Calculated properties

the gas-phase oxidative addition Rh(acac) + SiH2Cl2 → RhH(SiHCl2)(acac), acac: acetylacetonate | PW6B95-D3(BJ)//ωB97X-D3(BJ) (remark: the same calculation in ωB97M-V missed its lab check on transition metals' reaction enthalpies; a ground state's spin is unsure; the bond is only partly broken in the product) | ΔrH(298 K): -210.2 kJ/mol
the gas-phase protolysis SiH(CH3)3 + HCOOH → SiH(CH3)2(OCHO) + CH4 | PBE0-D3(BJ)//ωB97X-D3(BJ) | ΔrH(298 K): -95.2 kJ/mol
the gas-phase reaction CH3NHCH2CH2N(CH3)CH3 → CH3NHCH2CH2NCH3 + CH3 | RPBE//PBE0-D3(BJ) (remark: not checked against measurements) | ΔrH(298 K): 263.2 kJ/mol
gas-phase reaction Al(acac)Cl2 → Al(CH3)Cl2 + CH3C(O)CHCO, acac: acetylacetonate | ωB97M-V//PBE0-D3(BJ) (remark: not checked against measurements) | ΔrH(298 K): 359.1 kJ/mol
gas-phase reaction AlH2(NHMe) → AlH3 + HN=CH2 | CCSD(T)//PBE0-D3(BJ) (remark: not checked against measurements) | ΔH_rxn at 298 K: 201.7 kJ/mol
gas-phase reaction Mo((CH3)3CN)2(N(CH3)2)2 → MoH((CH3)3CN)2(N(CH3)2) + CH3NCH2 | ωB97M(2)//PBE0-D3(BJ) (remark: not checked against measurements) | ΔrH(298 K): 149.7 kJ/mol
the gas-phase reaction MoO2Br2 + H2 → MoO2HBr + HBr | PBE0-D3(BJ) (remark: not checked against measurements) | ΔH_rxn at 298 K: 128.3 kJ/mol | ΔS of reaction at T = 298 K and p = 1 bar: 35 J/(mol K)
gas-phase ligand exchange Ni(CH2CHCH2)Cp + AlH3 → NiH(CH2CHCH2) + AlH2Cp | CCSD(T)//ωB97X-D3(BJ) (remark: not checked against measurements; a large T1 diagnostic) | ΔrH(298 K): 162.5 kJ/mol
gas-phase reaction between RuF5 and atomic H yielding RuF4 and HF by abstraction | r²SCAN-D4//ωB97X-D3(BJ) (remark: the same calculation in ωB97M-V missed its lab check on transition metals' reaction enthalpies) | ΔrH(298 K): -263.7 kJ/mol
the gas-phase reaction ZrI4 + H2O → ZrI3(OH) + HI | ωB97M(2)//PBE0-D3(BJ) (remark: not checked against measurements) | ΔH_rxn at 298 K: 8.0 kJ/mol
gas-phase reaction GeCl3(NHEt) → GeCl3(NH2) + C2H4 | ωB97M(2)//PBE0-D3(BJ) (remark: not checked against measurements) | ΔH_rxn at 298 K: 73.6 kJ/mol
gas-phase ligand substitution of ScCl3 with SiH3N(CH3)2, giving Sc(N(CH3)2)Cl2 and releasing SiH3Cl | ωB97M-V//ωB97X-D3(BJ) (remark: not checked against measurements) | ΔrH(298 K): 39.2 kJ/mol | ΔrG(100 °C, 1 bar): 42.2 kJ/mol | ΔrG(200 °C, 1 bar): 43.3 kJ/mol | ΔrG(300 °C, 1 bar): 44.4 kJ/mol | ΔrG(400 °C, 1 bar): 45.6 kJ/mol
gas-phase reaction Se(OEt)2 + H2O → Se(OH)(OEt) + EtOH | r²SCAN-D4//PBE0-D3(BJ) (remark: not checked against measurements) | ΔH_rxn at 298 K: 15.5 kJ/mol
gas-phase reaction HiPr-amd → CH3CH(CH3)NHC(CH3)NH + CH3CHCH2, HiPr-amd: N,N'-diisopropylacetamidine | ωB97M-V//PBE0-D3(BJ) (remark: not checked against measurements) | ΔrH(298 K): 72.6 kJ/mol
gas-phase reaction RhH(CO)4 + N2H4 → Rh(NH2NH)(CO)4 + H2 | PBE0-D3(BJ)//ωB97X-D3(BJ) (remark: the same calculation in ωB97M-V missed its lab check on transition metals' reaction enthalpies; a species has a lower, rearranged form) | ΔrH(298 K): 99.7 kJ/mol
gas-phase reaction Al(CH3CH(CH2)CH3)2(MeCp) → Al(CH3CH(CH2)CH3)(MeCp) + CH3CH(CH2)CH3 | ωB97M-V//PBE0-D3(BJ) (remark: not checked against measurements) | ΔrH(298 K): 320.6 kJ/mol